When one CO molecule in amorphous SiO2 is calculated with transition-state theory on PBE0-D3(BJ) on r²SCAN+rVV10 geometries (remark: not checked against measurements; a learned potential made the glass; uncertain by an order of magnitude or more; a real film may be far more permeable), the median log10 gas permeability over 5 cells (mol·m⁻¹·s⁻¹·Pa⁻¹, dilute limit, 25 °C) is -29.7, the median log10 gas permeability over 5 cells (mol·m⁻¹·s⁻¹·Pa⁻¹, dilute limit, 200 °C) is -24.4, the median log10 gas permeability over 5 cells (mol·m⁻¹·s⁻¹·Pa⁻¹, dilute limit, 400 °C) is -21.7 and the median log10 gas permeability over 5 cells (mol·m⁻¹·s⁻¹·Pa⁻¹, dilute limit, 900 °C) is -18.8.